First-principles data

At the r2SCAN meta-GGA level, Sr$_{3}$Zn$_{2}$P$_{4}$ [C2/m] (remark: without LO-TO splitting) shows a top zone-centre optical mode of 421 cm⁻¹. According to HSE06 + spin-orbit coupling, conduction electrons in CaAgSeF [P4/nmm] has a largest ratio of power factor to scattering time at 300 K of 2.2 ×10¹⁰ W/(m K² s), a largest ratio of power factor to scattering time at 600 K of 5.9 ×10¹⁰ W/(m K² s) and a largest ratio of power factor to scattering time at 900 K of 10 ×10¹⁰ W/(m K² s). At the r2SCAN meta-GGA level, MgZnS$_{2}$ [P$\bar{4}$m2] shows a sum of the 0 K compliance matrix elements S$_{11}$ and S$_{12}$ of 13.6 1/TPa, a s$_{13}$(0 K) of -8.46 1/TPa and a s$_{33}$(0 K) of 21.6 1/TPa. According to HSE06 + spin-orbit coupling, positive charge carriers (holes) in Ba(SCN)$_{2}$ [C2/c] (remark: The holes are so heavy that they may hop rather than move in bands, which the calculation assumes) has a Seebeck coefficient S at T = 600 K and doping concentration 1e+18 cm⁻³ of 808 uV/K, a Seebeck coefficient S at T = 600 K and doping concentration 1e+19 cm⁻³ of 610 uV/K, a Seebeck coefficient S at T = 600 K and doping concentration 1e+20 cm⁻³ of 412 uV/K and a Seebeck coefficient S at T = 600 K and doping concentration 1e+21 cm⁻³ of 216 uV/K. At the r2SCAN+rVV10 level, BaCaMgSbAs [Cmc2$_{1}$] shows a Mg a-axis RMS displacement at 298 K of 0.096 Å, an rms vibrational amplitude of Mg in the b direction at 298 K of 0.106 Å, a Mg c-axis RMS displacement at 298 K of 0.119 Å, a Sb a-axis RMS displacement at 298 K of 0.091 Å, an rms vibrational amplitude of Sb in the b direction at 298 K of 0.096 Å and a Sb c-axis RMS displacement at 298 K of 0.108 Å. At the r2SCAN meta-GGA level, Hf2ZrPd4Sb4 [I-42m] (at 600 K) shows a median mean free path Λ of thermal energy carriers of 43 nm, a median speed of heat-carrying phonons of 2.2 km/s and a median phonon lifetime (heat-carrying modes) of 17 ps. According to r2SCAN meta-GGA, Pb$_{3}$P$_{4}$O$_{13}$ [P$\bar{1}$] (calculated at 300 K) has a median mean free path Λ of thermal energy carriers of 8.7 nm, a median speed of heat-carrying phonons of 1.7 km/s and a median phonon lifetime (heat-carrying modes) of 4.7 ps. At the r2SCAN + spin-orbit coupling level, electrons in SbAsSe3 [P21/m] (remark: The undoped crystal's own electrons and holes change the coefficient by 10 μV/K or more up to 10¹⁹ per cm³ at 600 K and up to 10²⁰ at 900 K, and the second set's often at heavier doping and lower temperature too. Those values hang on the gap, and on giving electrons and holes the same relaxation time. r2SCAN usually makes a gap too narrow. HSE06 gives these bands a gap of 0.54 eV) shows a Seebeck coefficient S at T = 300 K and doping concentration 1e+18 cm⁻³ of -371 uV/K, a Seebeck coefficient S at T = 300 K and doping concentration 1e+19 cm⁻³ of -194 uV/K, a Seebeck coefficient S at T = 300 K and doping concentration 1e+20 cm⁻³ of -114 uV/K and a Seebeck coefficient S at T = 300 K and doping concentration 1e+21 cm⁻³ of -64 uV/K. According to r2SCAN meta-GGA, Hf$_{2}$ZrPt$_{4}$Sb$_{4}$ [I$\bar{4}$2m] has a k²_max (thickness-shear mode) of 0.0 %, a maximum effective transverse piezoelectric stress constant of a clamped thin film of 0.07 C/m2 and a maximum harvesting FOM (e$_{31}$,f)²/(ε_0ε_r) of 0.03 GPa. At the HSE06 + spin-orbit coupling level, Ag3SiP7 [P21/m] shows a ratio of electrical conductivity to relaxation time along the highest-conductivity axis at 600 K without doping of 0.00075 ×10¹⁸ per Ω m s, a ratio of electrical conductivity to relaxation time along the highest-conductivity axis at 900 K without doping of 0.031 ×10¹⁸ per Ω m s, an electrical conductivity divided by relaxation time (undoped, second-best conducting axis, 600 K) of 0.00064 ×10¹⁸ per Ω m s, an electrical conductivity divided by relaxation time (undoped, second-best conducting axis, 900 K) of 0.025 ×10¹⁸ per Ω m s, an undoped σ/τ along the least conducting axis at 600 K of 0.00038 ×10¹⁸ per Ω m s and an undoped σ/τ along the least conducting axis at 900 K of 0.017 ×10¹⁸ per Ω m s. At the r2SCAN meta-GGA level, Zr$_{2}$Pt$_{2}$InSb [I$\bar{4}$2d] shows a first moment of the normalized zirconium partial phonon density of states of 180 cm⁻¹, a first moment of the normalized platinum partial phonon density of states of 118 cm⁻¹, a first moment of the normalized indium partial phonon density of states of 141 cm⁻¹ and a first moment of the normalized antimony partial phonon density of states of 146 cm⁻¹. At the r2SCAN meta-GGA level, andalusite (Al$_{2}$SiO$_{5}$) shows a hole polaron binding energy (Fröhlich model) of 531 meV and a Fröhlich polaron binding energy E$_{p}$ (electron) of 183 meV. According to r2SCAN+rVV10, NH$_{4}$AgMoS$_{4}$ [I$\bar{4}$] (remark: has imaginary modes) has a minimum phonon frequency (negative if imaginary) of -166 cm⁻¹, a max. phonon frequency of 3373 cm⁻¹ and a highest LO phonon frequency at Γ of 3373 cm⁻¹. According to r2SCAN meta-GGA, Fe$_{3}$AlSi$_{2}$ [P4/mmm] has a one-dimensional rms displacement of Fe atoms at 298 K of 0.053 Å, a one-dimensional rms displacement of Al atoms at 298 K of 0.058 Å and a one-dimensional rms displacement of Si atoms at 298 K of 0.059 Å. At the r2SCAN meta-GGA level, Cu$_{2}$VO$_{3}$(PO$_{4}$) [Cm] (remark: without LO-TO splitting) shows a top zone-centre optical mode of 1095 cm⁻¹. At the r2SCAN meta-GGA level, ABW-type RbAlSiO$_{4}$ shows a NLO coefficient d$_{powder}$ of 0.28 pm/V, a largest nonlinear optical coefficient d with fundamental and second harmonic polarised in the same direction of 0.46 pm/V and a Miller's delta of 0.106 pm/V. At the r2SCAN meta-GGA level, AgCu2VSe4 [P-42m] shows a NLO coefficient d$_{powder}$ of 1.49 pm/V, a largest nonlinear optical coefficient d with fundamental and second harmonic polarised in the same direction of 2.04 pm/V and a Miller's delta of 0.007 pm/V. At the r2SCAN meta-GGA level, Ba3Sr3NbO8 [R-3m] (at 300 K) shows a frequency ω at which the normalized cumulative κ$_{L}$ of 100 nm grains reaches 50% of 59 cm⁻¹ and a frequency ω at which the normalized cumulative κ$_{L}$ of 100 nm grains reaches 90% of 281 cm⁻¹. At the r2SCAN + spin-orbit coupling level, positive charge carriers (holes) in PaCl$_{5}$ [C2/c] shows a Seebeck coefficient S at T = 600 K and doping concentration 1e+18 cm⁻³ of 745 uV/K, a Seebeck coefficient S at T = 600 K and doping concentration 1e+19 cm⁻³ of 547 uV/K, a Seebeck coefficient S at T = 600 K and doping concentration 1e+20 cm⁻³ of 350 uV/K and a Seebeck coefficient S at T = 600 K and doping concentration 1e+21 cm⁻³ of 167 uV/K. At the r2SCAN+rVV10 level, TlTbP$_{2}$Se$_{6}$ [P2$_{1}$] (calculated at 300 K) shows a frequency ω at which the normalized cumulative κ$_{L}$ of 100 nm grains reaches 50% of 24 cm⁻¹ and a frequency ω at which the normalized cumulative κ$_{L}$ of 100 nm grains reaches 90% of 67 cm⁻¹. At the r2SCAN meta-GGA level, SrSc$_{3}$(BO$_{3}$)$_{4}$ [R32] shows a cell volume per atom of 11.3 Å³/atom. At the r2SCAN meta-GGA level, AgCu$_{2}$PS$_{4}$ [Pmn2$_{1}$] shows a direction-averaged coefficient of linear thermal expansion (CLTE) at 300 K of 12.8 ppm/°C, a mean linear CTE at 300 K (full QHA) of 13.7 ppm/°C, a mean Gruneisen coefficient γ(300 K) of 1.44, a thermal pressure coefficient at 300 K of 2.9 MPa/K, a volumetric expansion from zero-point vibrations relative to the static lattice of 0.68 % of volume and a mean atomic volume V$_{at}$ (T = 300 K) of 18.73 Å³/atom. According to r2SCAN + spin-orbit coupling, electrons in BiCuSnS4 [Imma] (remark: The undoped crystal's own electrons and holes change the coefficient by 10 μV/K or more up to 10¹⁹ per cm³ at 300 K, up to 10²⁰ at 600 K and up to 10²⁰ at 900 K, and the second set's often at heavier doping and lower temperature too. Those values hang on the overlap, and on giving electrons and holes the same relaxation time. r2SCAN can close a real gap. HSE06 gives these bands a gap of 0.29 eV) has a Seebeck coefficient S at T = 300 K and doping concentration 1e+18 cm⁻³ of -10 uV/K, a Seebeck coefficient S at T = 300 K and doping concentration 1e+19 cm⁻³ of -30 uV/K and a Seebeck coefficient S at T = 300 K and doping concentration 1e+20 cm⁻³ of -68 uV/K. At the r2SCAN+U level, MnPtAsO6 [C2/c] (at 300 K) shows a lattice thermal conductivity of 13 W/m-K, an isotopically pure lattice thermal conductivity of 13 W/m-K, a lattice thermal conductivity at a grain size of 100 nm of 7.7 W/m-K, a lattice thermal diffusivity of 4.5 mm²/s, an isochoric heat capacity per unit volume of 2.88 MJ/(m³ K) and a heat-capacity-weighted anharmonic linewidth-to-frequency ratio in percent of 1.0. At the r2SCAN+U and HSE06 level, MnSc$_{2}$VO$_{6}$ [P1] (remark: signs depend on the cell's orientation) shows a piezoelectric strain constant d21 of -1.4 pC/N, a piezoelectric strain constant d22 of 1.5 pC/N, a piezoelectric strain constant d23 of -0.5 pC/N, a piezoelectric strain constant d24 of 3.5 pC/N, a piezoelectric strain constant d25 of -2.2 pC/N and a piezoelectric strain constant d26 of 2.6 pC/N. According to r2SCAN meta-GGA, MnFe$_{6}$Ge$_{6}$ [P6/mmm] has a Δa/a (%) per 1% ΔV/V of 0.33 and a linear strain along c (%) per 1% increase in volume of 0.35. At the r2SCAN meta-GGA level, LiCaGaN$_{2}$ [P2$_{1}$/c] (remark: without LO-TO splitting) shows a top zone-centre optical mode of 629 cm⁻¹. At the HSE06 hybrid DFT level, the XPS Zn 2p3/2 signal of wurtzite-derived Zn$_{2}$PN$_{3}$ shows a core-level-to-VBM binding energy difference of 1017.33 eV. At the r2SCAN+U level, Ca$_{2}$NbMoO$_{6}$ [P2$_{1}$/c] (calculated at 300 K) shows an intragrain lattice thermal conductivity along a for a grain size of 100 nm of 4.3 W/m-K, a lattice thermal conductivity κ$_{L}$ of an individual 100 nm crystallite along the b axis of 4.1 W/m-K and a lattice contribution to the thermal conductivity along c within one grain of size 100 nm of 4.3 W/m-K. According to r2SCAN+U, ZrVO4 [P2/c] (at 300 K) has a lattice thermal conductivity of 8.7 W/m-K, an isotopically pure lattice thermal conductivity of 8.8 W/m-K, a lattice thermal conductivity at a grain size of 100 nm of 6.2 W/m-K, a lattice thermal diffusivity of 3.0 mm²/s, an isochoric heat capacity per unit volume of 2.92 MJ/(m³ K) and a heat-capacity-weighted anharmonic linewidth-to-frequency ratio in percent of 1.8. According to r2SCAN+U and PBEsol+U, Sr$_{2}$NiIrO$_{6}$ [P1] (remark: signs depend on the cell's orientation) has a piezoelectric stress coefficient e$_{11}$ of -0.03 C/m2, a piezoelectric stress coefficient e$_{12}$ of -0.12 C/m2, a piezoelectric stress coefficient e$_{13}$ of 0.03 C/m2, a piezoelectric stress coefficient e$_{14}$ of 0.08 C/m2, a piezoelectric stress coefficient e$_{15}$ of -0.42 C/m2 and a piezoelectric stress coefficient e$_{16}$ of 0.18 C/m2. According to r2SCAN meta-GGA, Pr$_{2}$Te$_{4}$O$_{11}$ [C2/c] has a vibrational free energy at 50 K of 59 meV/atom, a vibrational free energy at 100 K of 57 meV/atom, a vibrational free energy at 200 K of 44 meV/atom, a vibrational free energy at 298 K of 23 meV/atom, a vibrational free energy at 600 K of -78 meV/atom and a vibrational free energy at 1000 K of -268 meV/atom.